BeZnSe2 [I-42d] by DFT-LDA → ΔHf -0.74 eV atom⁻¹
Sb2Te5 [Fdd2] by optPBE-vdW (remark: doubtful: it relaxed to a cell whose proportions differ from the given one's by over 8%) → ΔHf 0.04 eV atom⁻¹
SrAu2 [Fd-3m] by PET-MAD-S 1.6 (machine-learned potential) → ΔHf -0.60 eV atom⁻¹
ZnInAlSe3Te [P1] by PET-OMAD-S (machine-learned potential) → ΔHf -0.59 eV atom⁻¹
Cd2ScPd2 [C2/m] by GGA-PBEsol → ΔHf -0.56 eV atom⁻¹
ScPS [P4/nmm] by vdW-DF3-opt2 → ΔHf -1.57 eV atom⁻¹
LaAgCuGa3 [P-6m2] by HSE06 hybrid DFT (remark: doubtful: it includes the strain energy of another functional's geometry) → ΔHf -0.44 eV atom⁻¹
Ag3Au3H4F2 [Cm] by DFT-LDA → ΔHf -0.24 eV atom⁻¹
BaSrBiTaO6 [Cm] by DFT-LDA → ΔHf -2.93 eV atom⁻¹
Rb2NaAlH6 [Fm-3m] by SevenNet-0 (machine-learned potential) → ΔHf -0.28 eV atom⁻¹
BaGa2PbO6 [R-3] by AM05 (remark: doubtful: it includes the strain energy of another functional's geometry) → ΔHf -1.73 eV atom⁻¹
Cu2InAlO4 [P2/m] by MS0 → ΔHf -1.67 eV atom⁻¹
Sr2GaBiO6 [C2/m] by r2SCAN meta-GGA → ΔHf -2.19 eV atom⁻¹
FrCs3CuBr3 [Amm2] by vdW-DF2 → ΔHf -1.55 eV atom⁻¹
Si7C [Pm] by optB88-vdW → ΔHf 0.17 eV atom⁻¹
MoRh [P4/mmm] by HSE06 hybrid DFT (remark: doubtful: it includes the strain energy of another functional's geometry) → ΔHf -0.23 eV atom⁻¹
ScCoFeGe2 [I-4m2] by MACE-MPA-0 (machine-learned potential) → ΔHf -0.46 eV atom⁻¹
In4PSb3 [P-4m2] by PET-OMat-S+D3(BJ) (machine-learned potential) → ΔHf -0.04 eV atom⁻¹
Cd4SeTe3 [Amm2] by MS2 (remark: doubtful: it includes the strain energy of another functional's geometry) → ΔHf -0.43 eV atom⁻¹
Mg2BC2 [I4/mmm] by optB86b-vdW → ΔHf 0.09 eV atom⁻¹
Ag2CdGeSe2Te2 [C2] by r2SCAN meta-GGA → ΔHf -0.28 eV atom⁻¹
ZrMoN [Pmn21] by PET-OMAD-S (machine-learned potential) → ΔHf -0.99 eV atom⁻¹
Cs4BeAs2 [R-3m] by r2SCAN meta-GGA → ΔHf -0.57 eV atom⁻¹
In2AlAs3 [Cm] by vdW-DF3-opt1 → ΔHf -0.07 eV atom⁻¹
BaY [P-6m2] by BLYP → ΔHf 0.25 eV atom⁻¹
GaAl2B2Sb5 [R3m] by HSE06 hybrid DFT → ΔHf 0.14 eV atom⁻¹
VWSe2Te2 [P-6m2] by vdW-DF-cx (remark: doubtful: it includes the strain energy of another functional's geometry) → ΔHf -0.39 eV atom⁻¹
BaTaN2 [R-3m] by PBEsol+SOC (remark: doubtful: it includes the strain energy of another functional's geometry) → ΔHf -1.06 eV atom⁻¹
NiAu2In4 [R-3m] by r2SCAN+rVV10 → ΔHf -0.21 eV atom⁻¹
Cu2ZnTiS4 [I-42m] by PET-MAD-S 1.6 (machine-learned potential) → ΔHf -0.93 eV atom⁻¹
Hf2TiVN2 [Pm] by r2SCAN meta-GGA → ΔHf -1.23 eV atom⁻¹
WRu3Si2 [P4/mmm] by r2SCAN meta-GGA → ΔHf -0.47 eV atom⁻¹